compound, case, method, remark, ¹⁷O NMR quadrupolar coupling parameter C_Q [MHz]
glassy InGaZnO4, "O atom (bonded to 1 In, 1 Ga and 1 Zn; 3.17 Å from the defect) at interstitial H (charge +1; as a hydroxyl; nearest metals Ga at 2.5 Å, Zn at 2.5 Å, Zn at 2.5 Å, Zn at 2.6 Å and Ga at 3.0 Å)", LAK on r2SCAN geometries, such values missed their lab check; a learned potential made the glass, 3.77